Computed values

## alpha-aluminum oxide, defect pair of carbon at the aluminum position and silicon at the aluminum position, charge -1, spin 1/2, about C1 symmetry, nucleus: Al with 6 O at 1.81 to 2.07 Å, 2.82 Å from the atom with the most spin
r2SCAN on HSE06 geometries results
remark: the isotropic part lacks core polarization
²⁷Al isotropic hyperfine coupling constant: 21.0 MHz
²⁷Al anisotropic hyperfine constant b (A∥ = a + 2b): 1.71 MHz

## 2H-aluminum nitride, defect pair of germanium at the aluminum position and an aluminum vacancy defect, charge +1, spin 3/2, about Cs symmetry, nucleus: Al with 4 N at 1.87 to 1.89 Å, 1.88 Å from the atom with the most spin, mean of 2 alike
hybrid DFT (HSE06) results
remark: the isotropic part lacks core polarization
²⁷Al isotropic hyperfine coupling constant: -9.41 MHz
²⁷Al anisotropic hyperfine constant b (A∥ = a + 2b): 0.38 MHz